In_As in the vicinity of the HfO₂/InAs(001) (In-terminated) interface, 5.0 Å into the InAs from interface 2, the lower cation-terminated (001) face of InAs against HfO2, at a site bonded to 4 In, Fermi level at the VBM of InAs, against tetragonal In and grey As | HSE06 hybrid DFT (remark: one site in one model; includes a wider rearrangement of the stack; its depth differs with its charge; a hybrid's energy for a metal is a doubtful reference; not checked against measurements) | E^f (q = +4): 2.51 eV
interstitial O in amorphous In-Ga-Zn oxide (In:Ga:Zn = 2:1:2), mean over 3 sites with 1 In + 1 Ga + 2 Zn around the defect's anion, Fermi level at the conduction band minimum, against ½O2 | HSE06 hybrid DFT (remark: a learned potential made the glass; not checked against measurements, and a related check on crystals missed) | defect formation energy E^f[X^q] for q = -2: -0.73 eV
Al replacing Si near the interface of SiO₂ on the polar Al₀.₂₅Ga₀.₇₅N surfaces, 5.7 Å into the amorphous SiO2 from interface 2, the N face, (000-1), of Al0.25Ga0.75N against SiO2, at a site bonded to 4 O, Fermi level at the VBM of Al0.25Ga0.75N, against fcc Al and Si | HSE06 hybrid DFT (remark: one site in one model; a hybrid's energy for a metal is a doubtful reference; not checked against measurements) | E^f (q = +1): 2.08 eV | E^f (q = 0): 2.52 eV | E^f (q = -1): 3.20 eV
NH2NH adsorbed on Rh(111) precovered with 2.5 Me-amd per nm², 1.57 nm² cell, Me-amd: N,N'-dimethylacetamidinate | r²SCAN+rVV10//rev-vdW-DF2 (remark: the same calculation in rev-vdW-DF2 missed its lab check on clean surfaces; the slab's lower magnetic state isn't used) | formation energy referenced to gas-phase NH₃ and H₂: 0.67 eV
CCC adsorbed on Al/Cu-terminated η2-CuAl(001) (axes b < c < a) | rev-vdW-DF2 (remark: this method missed its lab check) | formation energy referenced to gas-phase CH₄ and H₂: 6.53 eV
SiCl adsorbed on Si-terminated tetragonal WSi2(112) precovered with 14.5 Si per nm², 1.24 nm² cell | optB88-vdW//rev-vdW-DF2 (remark: the same calculation in rev-vdW-DF2 missed its lab check on clean surfaces; the surface itself rearranges; the layer rearranges into a lower form than its reference; the search may have missed a lower arrangement of the layer) | E_f [SiH₄(g)/HCl(g)/H₂(g) reference]: -1.56 eV | weakening of adsorption relative to the clean surface (positive if weaker): -0.48 eV
CHCHC surface species on a NiAl(100) slab with aluminum termination | RPBE//rev-vdW-DF2 (remark: the same calculation in rev-vdW-DF2 missed its lab check) | formation energy referenced to gas-phase CH₄ and H₂: 4.18 eV
CHOH adsorbed on Mo(110) precovered with 1.8 CH2CHCHCH2 per nm², 1.12 nm² cell | r²SCAN+rVV10//rev-vdW-DF2 (remark: the same calculation in rev-vdW-DF2 missed its lab check on clean surfaces; the layer has a lower arrangement that the search missed) | E_f [CH₄(g)/H₂O(g)/H₂(g) reference]: 1.10 eV
TiCl adsorbed on the Si/Ti termination of Ti₅Si₃(0001) | r²SCAN+rVV10//rev-vdW-DF2 (remark: the same calculation in rev-vdW-DF2 missed its lab check; run without spin, with rev-vdW-DF2's change with spin added) | formation energy w.r.t. Ti(s) + HCl(g) + H₂(g): -2.54 eV
SiHCl₂/Si-terminated CoSi₂(111) with an Cl precoverage of 9.0 nm⁻², periodic surface cell of 1.12 square nanometres | RPBE//rev-vdW-DF2 (remark: the same calculation in rev-vdW-DF2 missed its lab check on clean surfaces; may include a further rebuilding of the surface) | E_f [HCl(g)/SiH₄(g)/H₂(g) reference]: 1.29 eV | weakening of adsorption relative to the clean surface (positive if weaker): 3.03 eV
an O vacancy near the interface of amorphous Al2O3 on monolayer WSe2, 2.1 Å into the amorphous Al2O3 from interface 2, at a site bonded to 3 Al, Fermi level at the VBM of monolayer WSe2, against O2 molecules | HISS (remark: one site in one model; not converged with the cell's size; a lower structure may be missing; not checked against measurements) | E^f (q = +2): 6.75 eV
O interstitial near the Si(110) interface with SiO₂, 1.7 Å from interface 1 into the Si, 2×Si bonds at Q = 0, 2×Si bonds at Q = -2, EF at Si valence-band top, chemical potential from the isolated O₂ molecule | HISS (remark: one site in one model; the defect moves or rebonds away from this site; not checked against measurements) | E^f (q = 0): -3.50 eV
MoI/Mo₃Si(110) (Si-terminated, Si precoverage 11.8 nm⁻²), periodic surface cell of 1.35 square nanometres | r²SCAN+rVV10//rev-vdW-DF2 (remark: the same calculation in rev-vdW-DF2 missed its lab check on clean surfaces; the surface itself rearranges) | formation energy w.r.t. Mo(s) + HI(g) + H₂(g): -1.51 eV | weakening of adsorption relative to the clean surface (positive if weaker): -0.49 eV
Al(C2H5)Cl adsorbed on Al-terminated D023-ZrAl3(110) | optB88-vdW//rev-vdW-DF2 (remark: the same calculation in rev-vdW-DF2 missed its lab check) | ΔE_form (ref. Al(s), CH₄(g), HCl(g), H₂(g)): -1.08 eV
H interstitial near the Si(001) interface with HfO₂, 0.5 Å into the Si from interface 2, the lower (001) face of Si against HfO2, bonded to 1 O at charge +1, bonded to 2 Hf at charge -1, Fermi level at the VBM of Si, against H2 molecules | HSE06 hybrid DFT (remark: one site in one model; its depth differs with its charge; not checked against measurements) | E^f (q = +1): -0.68 eV | E^f (q = -1): 1.09 eV
CCCH₂CH₂CCH(O)CH₂CH₂ ring adsorbed on Ir(100) | RPBE//rev-vdW-DF2 (remark: the same calculation in rev-vdW-DF2 missed its lab check) | E_f [H₂O(g)/CH₄(g)/H₂(g) reference]: 9.58 eV
N adatom on Ru(0001) precovered with 2.0 CH₂CHCHCH₂ per nm², periodic surface cell of 1.02 square nanometres | r²SCAN+rVV10//rev-vdW-DF2 (remark: the same calculation in rev-vdW-DF2 missed its lab check on clean surfaces) | formation energy referenced to gas-phase NH₃ and H₂: -0.32 eV | weakening of adsorption relative to the clean surface (positive if weaker): 0.06 eV
N(CH3)2 adsorbed on Al-terminated γ-TiAl(110) precovered with 17.5 Al per nm², periodic surface cell of 1.37 square nanometres | rev-vdW-DF2 (remark: this method missed its lab check on clean surfaces) | E_f [CH₄(g)/NH₃(g)/H₂(g) reference]: 0.48 eV | weakening of adsorption relative to the clean surface (positive if weaker): -0.43 eV
O vacancy near the interface of nitrided SiO2 on 4H-SiC(11-20), 2.6 Å into the amorphous SiO2 from interface 1, at a site bonded to 2 Si, Fermi level at the VBM of 4H-SiC, against O2 molecules | HSE06 hybrid DFT (remark: one site in one model; its rebonding leaves an atom further out short of a bond; not converged with the cell's size; not checked against measurements) | E^f (q = +2): 5.69 eV
Al(acac)I adsorbed on Al/Cu-terminated θ-CuAl2(101), acac: acetylacetonate | rev-vdW-DF2 (remark: this method missed its lab check) | formation energy relative to Al(s), CH₄(g), H₂O(g), HI(g) and H₂(g): 1.16 eV
extra H atom at an interstitial site near the amorphous HfO₂/amorphous SiO₂ interface, depth of 4.0 Å in amorphous HfO₂ from interface 1, 1 O neighbor(s) in charge state +2, 3 Hf neighbor(s) in charge state -1, EF = E_VBM of a-HfO₂, referenced to molecular H₂ | HSE06 hybrid DFT (remark: one site in one model; its depth differs with its charge; not checked against measurements) | E^f (q = -1): 4.72 eV
near-interfacial O vacancy in the am-Al₂O₃/ZnO(11-20) heterostructure, 3-coordinate site (bonded to Al) in a-Al₂O₃, 4.2 Å away from interface 2, electron chemical potential at the ZnO VBM, O₂ molecules as reservoir | r2SCAN meta-GGA (remark: one site in one model; not converged with the cell's size; a lower structure may be missing; not checked against measurements) | E^f (q = +2): 1.01 eV
adsorbed SiHI₂ on the Ni-terminated δ-phase Ni₂Si(100) slab (lattice parameters b < a < c) with a preadsorbed Si coverage of 13.4 nm⁻², periodic surface cell of 1.05 square nanometres | r²SCAN+rVV10//rev-vdW-DF2 (remark: the same calculation in rev-vdW-DF2 missed its lab check on clean surfaces; the surface itself rearranges) | E_f [HI(g)/SiH₄(g)/H₂(g) reference]: -3.02 eV
hydrogen adatom on Si-terminated IrSi(011) (lattice axes b < a < c) bearing 5.7 preadsorbed F atoms per square nanometre, periodic surface cell of 1.57 square nanometres | RPBE//rev-vdW-DF2 (remark: the same calculation in rev-vdW-DF2 missed its lab check on clean surfaces; the surface itself rearranges; an adsorbed state may be short-lived; the layer has a lower arrangement that the search missed) | formation energy relative to H₂(g): -0.52 eV | weakening of adsorption relative to the clean surface (positive if weaker): -0.29 eV